First-principles data

crystal  symmetry  system  functional  remark  surface energy σ [J m⁻²]
(112) tetragonal Cr2Ge2TiZr surface  I4mm, tetragonal  -  DFT (r2SCAN)  -  1.51
(0001) trigonal BC3N surface  P3m1, trigonal  alternate slab termination  DFT (r2SCAN)  -  0.05
GaSnSe2  P3m1  (11-22) surface  r2SCAN+rVV10  may be polar  0.52
(121) orthorhombic BiInO3 surface  Pnma, orthorhombic  -  DFT (r2SCAN)  perhaps lowered by a distortion  0.92
(116) tetragonal BaMn2Sb2 surface  I4/mmm, tetragonal  -  DFT (r2SCAN)  -  0.60
(01-16) trigonal MnNb2W6 surface  P-3m1, trigonal  -  DFT (r2SCAN)  -  3.21
(121) orthorhombic CdSe2Tl2 surface  Ibam, orthorhombic  -  r2SCAN+rVV10  -  0.37
(011) orthorhombic BLi2NO surface  Pmmn, orthorhombic  -  DFT (r2SCAN)  -  0.52
(100) orthorhombic AlLiN4W2 surface  Pnnm, orthorhombic  -  DFT (r2SCAN)  -  2.87
Fe3ZnN  Pm-3m  (210) surface  DFT (r2SCAN)  -  1.65
InGa7As8  F-43m  (110) surface  DFT (r2SCAN)  -  0.68
(210) cubic AlCoMn2 surface  F-43m, cubic  -  DFT (r2SCAN)  -  2.27
Ni3CdZn4  I-42m  (101) surface, no spin  r2SCAN+rVV10  perhaps lowered by a distortion  0.34
(110) tetragonal Co3Si surface  I4/mcm, tetragonal  -  DFT (r2SCAN)  -  2.28
Y4RuCd  F-43m  (100) surface  DFT (r2SCAN)  -  1.15
(100) monoclinic AgF5Fe surface  C2/c, monoclinic  -  r2SCAN+U  perhaps lowered by a distortion  0.57
(112) orthorhombic CuHfSi surface  Pnma, orthorhombic  -  DFT (r2SCAN)  -  2.01
(111) tetragonal Hg2ScSn surface  I4/mmm, tetragonal  -  r2SCAN+rVV10  perhaps lowered by a distortion  0.82
MgIBr  P3m1  (01-13) surface  r2SCAN+rVV10  -  0.20
(10-1) monoclinic BePV2 surface  P2_1/m, monoclinic  -  DFT (r2SCAN)  -  2.56
(10-12) trigonal K2Na6RbSb3 surface  P-3m1, trigonal  -  DFT (r2SCAN)  -  0.37
(210) cubic GeMn8Nb4Sn3 surface  Pm-3m, cubic  -  DFT (r2SCAN)  -  1.51
(100) monoclinic Bi3CuO6 surface  P2/m, monoclinic  -  r2SCAN+U+rVV10  -  0.62
(001) tetragonal Cu3Ir18Ta19 surface  P4/nmm, tetragonal  -  DFT (r2SCAN)  -  1.85
(10-1) monoclinic GeSeTe surface  P2_1/m, monoclinic  -  r2SCAN+rVV10  -  0.21
(111) orthorhombic AsK3S4 surface  Pnma, orthorhombic  -  DFT (r2SCAN)  -  0.25
(11-1) triclinic NO2 surface  P-1, triclinic  -  r2SCAN+rVV10  -  0.18
(111) tetragonal FeIr2Ni surface  I-4m2, tetragonal  -  DFT (r2SCAN)  -  2.45
(10-12) hexagonal HfMn4Nb surface  P6_3mc, hexagonal  -  DFT (r2SCAN)  -  2.39
Zr5Os3C  P4/mmm  (110) surface  DFT (r2SCAN)  -  2.08
(001) orthorhombic C4RuSc3 surface  Immm, orthorhombic  -  DFT (r2SCAN)  -  1.90
(121) orthorhombic Cl2Mn2Te surface  Ibam, orthorhombic  -  r2SCAN+rVV10  perhaps lowered by a distortion  0.33